compound, space group, functional, result, measured
NdVO₃, P2₁/m, "a learned potential, quasi-harmonic to first order, on a structure that the potential relaxed and DFT didn't", mean linear thermal expansion at 300 K by a learned potential 5.9 10⁻⁶/K; mean linear thermal expansion from 300 to 1000 K by a learned potential 7.1 10⁻⁶/K; mean Grüneisen parameter at 300 K by a learned potential 1.20; thermal pressure coefficient at 300 K by a learned potential 3.37 MPa/K, -
Na₄NiO₄, P1̄, "a learned potential, quasi-harmonic to first order, on a structure that the potential relaxed and DFT didn't", mean linear thermal expansion at 300 K by a learned potential 20.7 10⁻⁶/K; mean Grüneisen parameter at 300 K by a learned potential 1.26; thermal pressure coefficient at 300 K by a learned potential 3.35 MPa/K, -
GaTi₃N₂, P6₃/mmc, "a learned potential, quasi-harmonic to first order, on a structure that the potential relaxed and DFT didn't", mean linear thermal expansion at 300 K by a learned potential 7.6 10⁻⁶/K; mean linear thermal expansion from 300 to 1000 K by a learned potential 8.9 10⁻⁶/K; mean Grüneisen parameter at 300 K by a learned potential 1.56; thermal pressure coefficient at 300 K by a learned potential 4.30 MPa/K; thermal expansion along a at 300 K by a learned potential 8.0 10⁻⁶/K; thermal expansion along b at 300 K by a learned potential 8.0 10⁻⁶/K, -
HfZr₄C₄, I4/m, "a learned potential, quasi-harmonic to first order, on a structure that the potential relaxed and DFT didn't", mean linear thermal expansion at 300 K by a learned potential 5.1 10⁻⁶/K; mean linear thermal expansion from 300 to 1000 K by a learned potential 6.0 10⁻⁶/K; mean Grüneisen parameter at 300 K by a learned potential 1.32; thermal pressure coefficient at 300 K by a learned potential 2.95 MPa/K; thermal expansion along a at 300 K by a learned potential 5.0 10⁻⁶/K; thermal expansion along b at 300 K by a learned potential 5.0 10⁻⁶/K, -
Ga2Si2O7, C2/c, "a learned potential, quasi-harmonic to first order, on a structure that the potential relaxed and DFT didn't", mean linear thermal expansion at 300 K by a learned potential 2.0 10⁻⁶/K; mean linear thermal expansion from 300 to 1000 K by a learned potential 3.3 10⁻⁶/K; mean Grüneisen parameter at 300 K by a learned potential 0.29; thermal pressure coefficient at 300 K by a learned potential 0.72 MPa/K, -
Zr₄AlN₂, Cmcm, "a learned potential, quasi-harmonic to first order, on a structure that the potential relaxed and DFT didn't", mean linear thermal expansion at 300 K by a learned potential 6.4 10⁻⁶/K; mean linear thermal expansion from 300 to 1000 K by a learned potential 7.3 10⁻⁶/K; mean Grüneisen parameter at 300 K by a learned potential 1.47; thermal pressure coefficient at 300 K by a learned potential 3.27 MPa/K; thermal expansion along a at 300 K by a learned potential 6.6 10⁻⁶/K; thermal expansion along b at 300 K by a learned potential 6.5 10⁻⁶/K, -
Y₂GeS, I4₁/amd, "a learned potential, quasi-harmonic to first order, on a structure that the potential relaxed and DFT didn't", mean linear thermal expansion at 300 K by a learned potential 10.3 10⁻⁶/K; mean linear thermal expansion from 300 to 1000 K by a learned potential 10.8 10⁻⁶/K; mean Grüneisen parameter at 300 K by a learned potential 1.48; thermal pressure coefficient at 300 K by a learned potential 2.49 MPa/K; thermal expansion along a at 300 K by a learned potential 10.3 10⁻⁶/K; thermal expansion along b at 300 K by a learned potential 10.3 10⁻⁶/K, -
ScOs3B4, Cmcm, "a learned potential, quasi-harmonic to first order, on a structure that the potential relaxed and DFT didn't", mean linear thermal expansion at 300 K by a learned potential 5.4 10⁻⁶/K; mean linear thermal expansion from 300 to 1000 K by a learned potential 6.5 10⁻⁶/K; mean Grüneisen parameter at 300 K by a learned potential 1.62; thermal pressure coefficient at 300 K by a learned potential 4.73 MPa/K; thermal expansion along a at 300 K by a learned potential 7.4 10⁻⁶/K; thermal expansion along b at 300 K by a learned potential 3.8 10⁻⁶/K, -
ScZrRu2, Fm-3m, "a learned potential, quasi-harmonic to first order, on a structure that the potential relaxed and DFT didn't", mean linear thermal expansion at 300 K by a learned potential 7.1 10⁻⁶/K; mean linear thermal expansion from 300 to 1000 K by a learned potential 7.5 10⁻⁶/K; mean Grüneisen parameter at 300 K by a learned potential 1.62; thermal pressure coefficient at 300 K by a learned potential 3.75 MPa/K; thermal expansion along a at 300 K by a learned potential 7.1 10⁻⁶/K; thermal expansion along b at 300 K by a learned potential 7.1 10⁻⁶/K, -
Cu2AlS3, Cc, "a learned potential, quasi-harmonic to first order, on a structure that the potential relaxed and DFT didn't", mean linear thermal expansion at 300 K by a learned potential 6.6 10⁻⁶/K; mean linear thermal expansion from 300 to 1000 K by a learned potential 7.6 10⁻⁶/K; mean Grüneisen parameter at 300 K by a learned potential 0.833; thermal pressure coefficient at 300 K by a learned potential 1.67 MPa/K, -
Ba₂ZnTeO₆, Fm3̄m, "a learned potential, quasi-harmonic to first order, on a structure that the potential relaxed and DFT didn't", mean linear thermal expansion at 300 K by a learned potential 11.1 10⁻⁶/K; mean linear thermal expansion from 300 to 1000 K by a learned potential 12.4 10⁻⁶/K; mean Grüneisen parameter at 300 K by a learned potential 1.83; thermal pressure coefficient at 300 K by a learned potential 4.59 MPa/K; thermal expansion along a at 300 K by a learned potential 11.1 10⁻⁶/K; thermal expansion along b at 300 K by a learned potential 11.1 10⁻⁶/K, -
Th3P4-type Nd₃Te₄, -, "a learned potential, quasi-harmonic to first order, on a structure that the potential relaxed and DFT didn't", mean linear thermal expansion at 300 K by a learned potential 14.6 10⁻⁶/K; mean linear thermal expansion from 300 to 1000 K by a learned potential 14.8 10⁻⁶/K; mean Grüneisen parameter at 300 K by a learned potential 1.89; thermal pressure coefficient at 300 K by a learned potential 2.58 MPa/K; thermal expansion along a at 300 K by a learned potential 14.6 10⁻⁶/K; thermal expansion along b at 300 K by a learned potential 14.6 10⁻⁶/K, -
Ba₂ZnO₃, C2/c, "a learned potential, quasi-harmonic to first order, on a structure that the potential relaxed and DFT didn't", mean linear thermal expansion at 300 K by a learned potential 11.9 10⁻⁶/K; mean linear thermal expansion from 300 to 1000 K by a learned potential 12.9 10⁻⁶/K; mean Grüneisen parameter at 300 K by a learned potential 1.40; thermal pressure coefficient at 300 K by a learned potential 2.95 MPa/K, -
BaMn₂O(PO₄)₂, C2, "a learned potential, quasi-harmonic to first order, on a structure that the potential relaxed and DFT didn't", mean linear thermal expansion at 300 K by a learned potential 10.3 10⁻⁶/K; mean linear thermal expansion from 300 to 1000 K by a learned potential 11.6 10⁻⁶/K; mean Grüneisen parameter at 300 K by a learned potential 1.07; thermal pressure coefficient at 300 K by a learned potential 2.30 MPa/K, -
magnesium orthosilicate, Pnma, "a learned potential, quasi-harmonic to first order, on a structure that the potential relaxed and DFT didn't", mean linear thermal expansion at 300 K by a learned potential 8.9 10⁻⁶/K; mean linear thermal expansion from 300 to 1000 K by a learned potential 10.9 10⁻⁶/K; mean Grüneisen parameter at 300 K by a learned potential 1.267; thermal pressure coefficient at 300 K by a learned potential 3.40 MPa/K; thermal expansion along a at 300 K by a learned potential 10.8 10⁻⁶/K; thermal expansion along b at 300 K by a learned potential 9.6 10⁻⁶/K, "linear thermal expansion coefficient 11 10⁻⁶/K (298 to 1273 K), Grüneisen parameter 1.2 (forsterite, 300 K), linear thermal expansion coefficient 10.6 10⁻⁶/K (forsterite, typical insulator ceramic)"
Ti₂Ni₃Cu₃, R32, "a learned potential, quasi-harmonic to first order, on a structure that the potential relaxed and DFT didn't", mean linear thermal expansion at 300 K by a learned potential 11.0 10⁻⁶/K; mean Grüneisen parameter at 300 K by a learned potential 1.70; thermal pressure coefficient at 300 K by a learned potential 5.25 MPa/K; thermal expansion along a at 300 K by a learned potential 6.2 10⁻⁶/K; thermal expansion along b at 300 K by a learned potential 6.2 10⁻⁶/K; thermal expansion along c at 300 K by a learned potential 20.6 10⁻⁶/K, -
Mg₄Nb₂O₉, P3̄c1, "a learned potential, quasi-harmonic to first order, on a structure that the potential relaxed and DFT didn't", mean linear thermal expansion at 300 K by a learned potential 8.3 10⁻⁶/K; mean linear thermal expansion from 300 to 1000 K by a learned potential 10.1 10⁻⁶/K; mean Grüneisen parameter at 300 K by a learned potential 1.38; thermal pressure coefficient at 300 K by a learned potential 3.92 MPa/K; thermal expansion along a at 300 K by a learned potential 7.7 10⁻⁶/K; thermal expansion along b at 300 K by a learned potential 7.7 10⁻⁶/K, -
AgMg₂GaTe₄, I4̄2m, "a learned potential, quasi-harmonic to first order, on a structure that the potential relaxed and DFT didn't", mean linear thermal expansion at 300 K by a learned potential 6.3 10⁻⁶/K; mean linear thermal expansion from 300 to 1000 K by a learned potential 6.8 10⁻⁶/K; mean Grüneisen parameter at 300 K by a learned potential 0.66; thermal pressure coefficient at 300 K by a learned potential 0.83 MPa/K; thermal expansion along a at 300 K by a learned potential 9.6 10⁻⁶/K; thermal expansion along b at 300 K by a learned potential 9.6 10⁻⁶/K, -
LaZn₉Al₂, I4₁/amd, "a learned potential, quasi-harmonic to first order, on a structure that the potential relaxed and DFT didn't", mean linear thermal expansion at 300 K by a learned potential 20.6 10⁻⁶/K; mean Grüneisen parameter at 300 K by a learned potential 2.02; thermal pressure coefficient at 300 K by a learned potential 4.80 MPa/K; thermal expansion along a at 300 K by a learned potential 21.0 10⁻⁶/K; thermal expansion along b at 300 K by a learned potential 21.0 10⁻⁶/K; thermal expansion along c at 300 K by a learned potential 19.8 10⁻⁶/K, -
NaZr₄Se₈, R3̄m, "a learned potential, quasi-harmonic to first order, on a structure that the potential relaxed and DFT didn't", mean linear thermal expansion at 300 K by a learned potential 17.8 10⁻⁶/K; mean Grüneisen parameter at 300 K by a learned potential 0.692; thermal pressure coefficient at 300 K by a learned potential 1.05 MPa/K; thermal expansion along a at 300 K by a learned potential 11.2 10⁻⁶/K; thermal expansion along b at 300 K by a learned potential 11.2 10⁻⁶/K; thermal expansion along c at 300 K by a learned potential 31.0 10⁻⁶/K, -